First-principles data

* ruthenium metal in Fm3̄m, strained along the (110) plane normal, no lateral cell relaxation: r2SCAN (remark: run without spin, though a magnetic state lies lower at the highest stress; past the first instability in r2SCAN) bond length d of the most stretched Ru–Ru pair at a tensile strain of 24% 3.319 angstrom, bond length d of the most stretched Ru–Ru pair at a tensile strain of 27% 3.399 angstrom